- cubic Nb6FeIr in Pm-3: r2SCAN log-log slope of magnetic moment versus volume 1.41, bulk modulus 203 GPa